With r2SCAN+rVV10, we obtain for Cu2HgTeI2 in P3_1, no. 144 a total magnetic moment per atom of 0.00 μ_B/atom.
With r2SCAN+rVV10, we obtain for Cs6ZnAs2Te in R-3m, no. 166 a mean atomic volume of 48.5 Å3/atom.
With DD-r2SCANH with spin-orbit coupling, we obtain for Ba3TiO5 in P4/ncc, no. 130 an Eg^dir − Eg (DD-r2SCANH) of 0.00 eV.
Calculations on MgRu2ZnSi2 in P-4m2 with r2SCAN yield a bulk elastic modulus of 172 GPa.
Calculations on Cs3TlNi2Te4 in Cmcm, no. 63 with r2SCAN yield a computed band-gap energy of 0.80 eV.
Calculations on ZnIn2SnN4 in Pmn2_1, no. 31 with HSE06 yield a computed band-gap energy of 1.02 eV.
With r2SCAN, we obtain for Hg3Ge23 in Pm-3n a total magnetic moment per atom of 0.00 μ_B/atom.
Calculations on the (100) surface of V8GaC4 in C2/m with r2SCAN+rVV10 yield an electron work function of 4.17 eV.
Calculations on Rh2In2Sn in P3m1 with PBEsol yield an enthalpy of formation of -0.41 eV per atom.
Calculations on Zn2TaN3 in Cmc21 with an optimally tuned hybrid (PBE-based) yield a tuned short-range Hartree–Fock exchange fraction of 19.0 % and a spread of the WF selected for tuning of 1.80 Å².
With r2SCAN, we obtain for NaMn3Ti2Ta2O12 in P-1, no. 2 a bulk elastic modulus of 201 GPa.
With the study of a defect (r2SCAN, along one configuration coordinate), we obtain for the P_S defect in Be3SeS2 in Cmc2_1, no. 36 an acceptor-related photoluminescence bandwidth (room temperature) of 0.45 eV and a defect Huang-Rhys factor S of 7.3.
With r2SCAN+rVV10, we obtain for CdSc7In8Te16 in C2/m a shear modulus of 24 GPa and an elastic modulus of 59 GPa.
Calculations on CoPt7 in Fm-3m, no. 225 with r2SCAN yield a ρ of 19.78 g/cc, an energy relative to competing phases of 3 meV per atom, a cohesive energy of 5.64 eV per atom and an electronic density of states at the Fermi level N(EF) of 0.94 per eV per atom.
With r2SCAN+rVV10, we obtain for Cd6ZnSb2Te4 in C2/c a total magnetic moment per atom of 0.00 μ_B/atom.
With r2SCAN, we obtain for the YSc7O12(111) surface in C2/c, no. 15 an E_vac − E_VBM of 6.24 eV.
With r2SCAN, we obtain for Y2TaSnC2 in P63/mmc a total magnetic moment per atom of 0.00 μ_B/atom.
With r2SCAN, we obtain for the ordered Hf0.5Ti0.5Se1.5S0.5(010) surface in Pm, no. 6 a surface energy per unit area of 0.53 J/m².
With the study of a defect (r2SCAN+rVV10, along one configuration coordinate), we obtain for the P_S defect in KAgTeS3 in P2_1/c, no. 14 a defect Huang-Rhys factor S of 17.0.
Calculations on Sc2(CO3)3 (scandium carbonate) in R32, no. 155 with r2SCAN yield a total magnetic moment per atom of 0.00 μ_B/atom.
Calculations on BeNiAl4O8 in R-3m, no. 166 with r2SCAN+U yield a mean atomic volume of 8.9 Å3/atom.
Calculations on the Mg3HfBe2B26(001) surface in P-1, no. 2 with r2SCAN+rVV10 (remark: the crystal distorts in a learned potential) yield an E_vac − E_VBM (semilocal DFT) of 4.27 eV and a depth of the conduction band minimum below the vacuum level in semilocal DFT of 3.42 eV.
Calculations on CaGeAs in P2_1/m, no. 11 with r2SCAN+rVV10 yield a ρ of 3.93 g/cc, a cohesive energy of 3.87 eV per atom and an electronic density of states at the Fermi level N(EF) of 0.054 per eV per atom.
Calculations on Ti3Ru6AlGe2 in Immm with r2SCAN yield an enthalpy of formation of -0.81 eV per atom.